Computed values

Ca1 Pt1 Si3 in I4mm was studied in DFT-r2SCAN, where its total magnetic moment per atom equals 0.00 μB per atom.
Within DFT (LDA), Ga1 Y1 Zn1 in P-6m2 is found to have a total magnetic moment per atom of 0.00 μB per atom.